According to rev-vdW-DF2, the elementary step SiH3CH3* → SiH2CH3* + H* on the Si termination of tetragonal MoSi2(112) at 5.6 nm⁻² I precoverage (1.24 nm² cell) (remark: not checked against measurements; the surface itself rearranges; the layer rearranges into a higher form than its reference, and a lower one may exist; the search may have missed a lower arrangement of the layer) has a reaction energy (each species adsorbed separately) of 0.12 eV.